Formula, Symmetry, Functional, Remark, Energy of formation [eV per atom]
Co4CuIn5, P4/mmm, optB86b-vdW, doubtful: it includes the strain energy of another functional's geometry, 0.12
BaCa₂Hg₄, #71, r2SCAN, -, -0.56
VRu₂TiN₄, #156, r2SCAN, doubtful, -0.47
Zr3Rh, Pm-3n, PET-OMat-S (machine-learned potential), -, -0.32
Zr₃SnN, #63, LDA, doubtful: it includes the strain energy of another functional's geometry, -1.26
SrPtAg₄, #187, SevenNet-l3i5 (machine-learned potential), -, -0.25
TbPtP, #216, PET-OMat-S (machine-learned potential), -, -1.06
Ba2Cu2ZnO2S2, I4/mmm, HSE06, -, -1.57
PtSbS, #198, PBEsol, -, -0.45
MgHf₂N, #12, HSE06, doubtful: it includes the strain energy of another functional's geometry, -0.94
HfAuMn, #107, TM, not the ground state; doubtful: it includes the strain energy of another functional's geometry, -0.23
FeTa₂Ga₂, #127, PET-OMat-S (machine-learned potential), -, -0.05